| formula | case | theory | remark | energy change on segregation from the most stable site in bulk CoSi2 (negative for binding) [eV] |
|---|---|---|---|---|
| O interstitial at the 61.9° Σ17 (1 -5 5)/(-7 -1 1) asymmetric GB of CaF2-type CoSi2 | site no. 2 of 77 in order of increasing energy from a machine-learning potential, 0.99 solutes per nm² | DFT (r2SCAN) | not checked against measurements; may depend on the cell's size | -1.11 |